Calculated properties

Within WC, the neutral Ca vacancy in sodium calcium bismuth oxide (Na<sub>3</sub>Ca<sub>2</sub>BiO<sub>6</sub>) (Fddd, no. 70) (24-atom cell) is found to have a net spin magnetic moment per cell of 2 Bohr magnetons and a largest atomic spin magnetic moment of 0.304 Bohr magnetons. TiWRu3Co3 (P-4m2) was studied in OFR2, where its density of states N(E) averaged over approximately E<sub>F</sub> ± 0.4 eV equals 1.089 states/eV per atom. Within HSE12s, Bi on the Ba site (10-fold site) in barium iridium oxide (BaIrO<sub>3</sub>) (C2/c, no. 15) (1 in 6) is found to have a density of states N(E) averaged over approximately E<sub>F</sub> ± 0.4 eV of 0.259 states/eV per atom. Within SCAN+rVV10, the (100) face of hafnium zirconium tin sulfide (HfZrSn<sub>2</sub>S<sub>8</sub>) (I-4m2, no. 119) (12.5 Å film) is found to have an electron affinity of 5.47 eV. Within r²SCAN, the (100) face of Fe-Co-Pt compound Fe<sub>3</sub>Co<sub>2</sub>Pt<sub>4</sub> (C2/m, no. 12) (7.9 Å film) is found to have a magnetization M of 1.66 Bohr magnetons per atom. Within r2SCAN+D3(BJ)-ATM, the (100) face of La-Sc-Ti-Ir compound LaScTiIr<sub>2</sub> (I-4m2, no. 119) (6.4 Å film) is found to have a WF of 3.51 eV. The (11-20) face of molybdenum zinc indium fluoride (MoZnInF<sub>6</sub>) (P312, no. 149) (5.5 Å film) was studied in HSE, where its electron affinity equals 2.75 eV. Cd<sub>4</sub>FeOTeSe<sub>3</sub> (P1, no. 1) was studied in SCAN+rVV10 (remark: doubtful: the run may have ended in a false, metastable or unconverged electronic or spin state), where its density of states N(E) averaged over approximately E<sub>F</sub> ± 0.4 eV equals 0.280 states/eV per atom and its spin polarisation in the vicinity of the Fermi level equals -97.12 %. Lu on the Ba site in barium nickel oxide (Ba<sub>3</sub>NiO<sub>4</sub>) (R-3c, no. 167) (1 in 12) was studied in r²SCAN, where its substitution energy equals -1.08 eV. the Ti-Mn-Fe-Co compound TiMnFeCo (F-43m, no. 216) was studied in r²SCAN (remark: doubtful), where its E<sub>form</sub> equals -0.19 eV/atom. Within HSE, Cl on the Te site in Pb<sub>3</sub>SeTe<sub>2</sub> (Immm, no. 71) (10% Cl) is found to have a calculated HOMO-LUMO gap of 0.000 eV. Within GGA-PBEsol, a neutral Fe antisite on the Pt site in Fe-Pt-Pd compound Fe<sub>3</sub>PtPd<sub>2</sub> (Pmmm, no. 47) (36-atom cell) is found to have a density of states N(E) averaged over approximately E<sub>F</sub> ± 0.4 eV of 0.800 states/eV per atom, a spin polarisation in the vicinity of the Fermi level of -49.06 %, a net spin magnetic moment per cell of 60.71 Bohr magnetons and a largest atomic spin magnetic moment of 3.010 Bohr magnetons. a Bi<sub>2</sub>Se<sub>2</sub>Te(100) slab (Immm, no. 71) (12.7 Å film) was studied in GGA-PBEsol, where its electron affinity equals 4.47 eV. The neutral He interstitial in Ti-Ta-W compound TiTaW<sub>14</sub> (Cmmm, no. 65) (32-atom cell, from the pure elements) was studied in r2SCAN+SOC (remark: doubtful: it includes the strain energy of another functional's geometry), where its formation energy equals 4.95 eV. Within HISS, the (010) surface of Cs2K2OsO4 (C2/m) (12.8 Å film) is found to have a magnetization M of 0.22 Bohr magnetons per atom. Within PET-OMat-S (machine-learned potential), As on the Te site (site 4 of 8) in magnesium cadmium telluride (Mg<sub>3</sub>Cd<sub>5</sub>Te<sub>8</sub>) (Pm, no. 6) (1 in 16) is found to have a substitution energy of 1.20 eV. The (010) face of tantalum nickel germanide (TaNiGe) (Pnma, no. 62) (3.7 Å film) was studied in SG4 (remark: doubtful: it includes the strain energy of another functional's geometry), where its specific surface energy equals 2.28 J/m². A neutral Li vacancy in Li2HgSiSe4 (I-42m) (32-atom cell, from the pure elements) was studied in r2SCAN+rVV10, where its formation energy equals 3.35 eV. Within r²SCAN, a film, in (010) orientation, of bismuth antimonide (Bi<sub>5</sub>Sb<sub>7</sub>) (about 13 Å thick ({11-20} on the underlying hexagonal axes)) is found to have an E<sub>vac</sub> − E<sub>VBM</sub> of 4.45 eV. Within HSE03, a neutral Ir vacancy (site 1 of 2) in La8Ir5Ni (I-4) (28-atom cell) is found to have a density of states N(E) averaged over approximately E<sub>F</sub> ± 0.4 eV of 0.512 states/eV per atom. Within r²SCAN, Cu2HgGeS4 (Fmm2) is found to have an a-axis lattice constant of 7.791 Å, a length of lattice vector b of 7.794 Å, a lattice parameter c of 10.49 Å, a mass per unit volume of 5.512 g/cm3, a mean distance to the closest neighbouring atom of 2.304 Å and a mean interatomic distance between germanium and its 4 nearest neighbouring atoms of 2.253 Å. In the lab, Cu2HgGeS4 (low-temperature tetragonal, I-42m) shows a density of 5.5339 g/cm³ (calculated from X-ray cell). The neutral Ti vacancy (13-fold site) in Ti-Fe-In compound Ti<sub>6</sub>FeIn<sub>2</sub> (P-62m, no. 189) (27-atom cell) was studied in HSE03, where its density of states N(E) averaged over approximately E<sub>F</sub> ± 0.4 eV equals 0.773 states/eV per atom. Within HSE, the (101) face of Mg-Ta-Rh compound MgTa<sub>4</sub>Rh<sub>5</sub> (P4/mmm, no. 123) (11.4 Å film) is found to have a WF of 4.03 eV. Within HSE, the (11-20) face of Au-Ag-In compound Au<sub>3</sub>Ag<sub>3</sub>In<sub>2</sub> (P3m1, no. 156) (5.9 Å film) (remark: doubtful) is found to have a density of states N(E) averaged over approximately E<sub>F</sub> ± 0.2 eV of 0.370 states/eV per atom. Within LDA, a neutral vanadium antisite on the Se site in a sheet of vanadium selenide (VSe<sub>2</sub>) (36-atom cell, V-rich) (remark: doubtful: it includes the strain energy of another functional's geometry) is found to have a formation energy of 2.00 eV. The (11-20) face of magnesium hafnium carbide (MgHf<sub>2</sub>C) (R-3m, no. 166) (8.1 Å film) was studied in HSE (remark: doubtful: it includes the strain energy of another functional's geometry), where its specific surface energy equals 2.23 J/m². Within GGA-PBEsol, Ga<sub>12</sub>TeSe<sub>5</sub>S<sub>4</sub> (P2/m, no. 10) is found to have a volume of 19.8 Å3/atom. A film, in (10-10) orientation, of Mg-Cu-Zn compound MgCu<sub>3</sub>Zn<sub>2</sub> (about 11 Å thick, with Ni for the outermost Cu) was studied in SG4, where its density of states N(E) averaged over approximately E<sub>F</sub> ± 0.2 eV equals 0.410 states/eV per atom. A neutral native I interstitial in strontium iodide (SrI<sub>4</sub>) (P-1, no. 2) (30-atom cell, I-rich) was studied in HSE, where its formation energy equals 0.98 eV. Al substituting for Ga (site 1 of 5) in Ba2CuGa7 (C222) (1 in 21) was studied in r2SCAN+SOC (remark: doubtful), where its density of states N(E) averaged over approximately E<sub>F</sub> ± 0.4 eV equals 0.332 states/eV per atom. a Sr<sub>2</sub>SiO<sub>4</sub>(001) slab (Fddd, no. 70) (12.9 Å film) was studied in r2SCAN+D4, where its E<sub>vac</sub> − E<sub>VBM</sub> equals 6.02 eV. Within AM05, the neutral P vacancy in La<sub>6</sub>SnP<sub>2</sub>Se<sub>3</sub> (P-1, no. 2) (36-atom cell) is found to have a density of states N(E) averaged over approximately E<sub>F</sub> ± 0.4 eV of 0.468 states/eV per atom.